Q: What does r²SCAN give for InBiSe3 (R3m)?
A: The ρ_calc is 6.57 g/cc, the decomposition energy (negative if stable) is 14 meV/atom and the atomization energy per atom is 3.00 eV/atom.

Task: estimate the r²SCAN result for Ag30Mg2F (P4/mmm) (no spin).
Answer: ρ_calc 9.62 g/cc, atomization energy per atom 2.85 eV/atom and Fermi-level density of states 0.226 per eV per atom

Q: What does r2SCAN+rVV10 give for CdCuAgGeSe4 (I-4)?
A: The ρ_calc is 5.74 g/cc and the decomposition energy (negative if stable) is 4 meV/atom.

Q: What does r²SCAN give for Cu3SbSe4 (P-43m)?
A: The ρ_calc is 5.76 g/cc, the decomposition energy (negative if stable) is -4 meV/atom, the atomization energy per atom is 3.27 eV/atom and the Fermi-level density of states is 0.26 per eV per atom.
Experimentally, Cu3SbSe4 (I-42m) has a density of 5.77 g/cm³.